Computed values

Compound; Case; Theory; Remark; net Cu atom uptake per ALD cycle at 100 °C [atoms/nm²]; net Cu atom uptake per ALD cycle at 200 °C [atoms/nm²]; net Cu atom uptake per ALD cycle at 300 °C [atoms/nm²]; net Cu atom uptake per ALD cycle at 400 °C [atoms/nm²]
Cu thermal ALD process [CuCl]3/(CH₃)₃CNH₂ on Cu(111); doses: 10 Pa for 2 s then 100 Pa for 10 s, with 5 s purges; a mean-field microkinetic model on rev-vdW-DF2 (worse than guessing on published processes); "this model missed its lab check; growth may be false or begin too cold, as the functionals may put it too far downhill; no growth of Cu"; 0.00; 0.00; 0.00; 0.0054